DFT results

compound & space group & method & result \\
\hline
MgGaVO4 & P41 & r2SCAN+U shifted to the HSE06 gap & ordinary refractive index at 589 nm 1.93; RI at 589 nm (along c) 2.00 \\
HfFe$_4$Ir & #216 & DFT-r2SCAN & density of states at the Fermi level 0.68 per eV per atom \\
ordered AgSe$_{0.5}$S$_{0.5}$ & #8 & DFT-r2SCAN & density of states at the Fermi level 0.30 per eV per atom \\
SrIrCu$_3$ & #63 & DFT-r2SCAN & number of 5d electrons per iridium atom in filled states 8.2; normalized first moment of the occupied Ir 5d projected density of states about E$_F$ -3.09 eV; number of 3d electrons per copper atom in filled states 9.8; normalized first moment of the occupied Cu 3d projected density of states about E$_F$ -2.91 eV \\